Formula & Space group & Functional & Mass that the first step takes up as O2 [%] \\
\hline
triclinic MoS$_4$ & P1, No. 1 & r²SCAN+rVV10 & 28.5 \\
monoclinic SbAsS$_3$ & P2$_1$/c, No. 14 & r2SCAN & 16.4 \\
monoclinic KCuTe$_3$ & P2$_1$/m, No. 11 & r²SCAN+rVV10 & 3.0 \\